DFT results

compound & system & method & remark & transition level above valence band of 4H-SiC (+1/0) [eV] \\
\hline
C-for-Si substitution in the near-interface region of the SiO$_{2}$/4H-SiC(1$\bar{1}$00) stack & 0.3 Å into 4H-SiC from interface 2, site bonded to 3 C + 1 O & HISS & one site in one model; a metastable level in HSE06; the same calculation in HSE06 missed its lab check & 0.57 \\